First-principles data

r2SCAN+rVV10 with HSE06 band edges predicts that the Ge(110) (Fd-3m)/BAsO4(100) (I-4) interface has a valence band offset ΔEv (positive if lower in the substrate) of 6.27 eV and a conduction band offset ΔEc (positive if lower in the substrate) of 0.19 eV.
r2SCAN+rVV10 with HSE06 band edges gives the WS2(0001) (P63/mmc)/MoS2(0001) (R3m) interface a valence band offset ΔEv (positive if lower in the substrate) of 0.23 eV and a conduction band offset ΔEc (positive if lower in the substrate) of 0.33 eV.
r2SCAN+rVV10 with HSE06 band edges predicts that I4/mmm BaO2(001) on I-42d MgSiAs2(001) has a valence band offset ΔEv (positive if lower in the substrate) of 0.01 eV and a conduction band offset ΔEc (positive if lower in the substrate) of 2.11 eV.
r2SCAN+rVV10 with HSE06 band edges predicts that I4/mmm Ba2HfS4(001) on Cmcm CsCuO(100) has a valence band offset ΔEv (positive if lower in the substrate) of -1.10 eV and a conduction band offset ΔEc (positive if lower in the substrate) of -1.66 eV.